crystal; symmetry; system; functional; remark; γ_surf [J m-2]; lab value
ordered AlAs0.8Sb0.2 (100) surface; I-4m2; d_slab = 6.1 Å; PBEsol; -; 0.8; -
In6PN5; P31m; (10-10) surface, 10.9 Å film; MACE-MPA-0 (machine-learned potential); -; 1.1; -
tetragonal O3SrTi (100) surface; I4/mcm; d_slab = 5.6 Å; r2SCAN+D3(BJ)-ATM; -; 1.2; -
CGe3 (11-20) surface; R3m; d_slab = 5.4 Å; PBE; doubtful: it includes the strain energy of another functional's geometry; 0.6; -
rutile-type CaBr2; P42/mnm; (001) surface, 4.4 Å film; PBE; -; 0.2; -
ordered In0.5Ga0.5Te (11-20) surface; R-3m; d_slab = 4.2 Å; LDA; -; 0.3; -
Al (111) surface; Fm-3m; d_slab = 14.0 Å; r2SCAN; -; 0.9; Al (Fm-3m): mean surface energy 0.98 J/m² (solid-vapor surface)
CdLi3 (110) surface; Fm-3m; d_slab = 7.0 Å; PBE; doubtful: it includes the strain energy of another functional's geometry; 0.6; -